ωB97X-D3(BJ) predicts that an intermediate of the gas-phase ligand exchange PtF6 + SiH3N(CH3)2 → Pt(N(CH3)2)F5 + SiH3F (triplet, whose only reacting bonds are the old Pt-F and the new Si-F) has a Si–F separation for the bond created by the reaction of 1.69 Å and a silicon-fluorine bond order from Mayer analysis for the bond that the reaction forms of 0.78.